Q: What does transition-state theory on CCSD(T)//PBE0-D3(BJ) give for the gas-phase reaction RuCp(allyl)(CO) + H2 → Ru(allyl)H(CO) + CpH (remark: not checked against measurements; the saddle lies below the separated products; oxidative addition wasn't searched)?
A: The decadic logarithm of the rate per molecule (s⁻¹) at T = 200 °C with 100 Pa of the co-reactant is -17.9, the decadic logarithm of the rate per molecule (s⁻¹) at T = 300 °C with 100 Pa of the co-reactant is -14.0 and the decadic logarithm of the rate per molecule (s⁻¹) at T = 400 °C with 100 Pa of the co-reactant is -11.2.